Simulation summary

compound	space group	case	functional	remark	result
3C-SiC	F-43m	-	MACE-MPA-0 (machine-learned potential)	-	energy relative to the P3m1 structure -1.07 meV/atom
In3P2As	I-4m2	-	rev-vdW-DF2	-	elastic constant C44 35.85 GPa; Poisson's ratio (Hill average) 0.292; Vickers hardness (empirical estimate) 4.093 GPa; longitudinal speed of sound in a polycrystal 4.360 km/s; transverse speed of sound in a polycrystal 2.362 km/s; elastic Debye temperature 260.2 K
ZrTi2NiSi4	Pmm2	-	LDA (VWN)	-	density of states within about 0.2 eV of the Fermi level 0.663 states/eV per atom
InAsSTe2	-	two-dimensional (2D) nanosheet, keeping the InSbSTe2 lattice	GGA-PBE	doubtful	ionization potential 6.14 eV
rocksalt ZrS	-	-	GGA-PBE	-	density of states within about 0.2 eV of the Fermi level 0.627 states/eV per atom; mean Fermi velocity 8.208 10⁵ m/s
AlPS4	I222	+1.6% biaxial strain in the (001) plane	DFT-LDA	-	lowest optical phonon at the zone centre (negative if imaginary) 71.96 cm⁻¹
AuCoAs2	P-3m1	-	GGA-PBE	-	volume 17.1 Å³/atom
PbSiS4	I-4	-	GGA-PBE	-	electron effective mass 0.60 m_e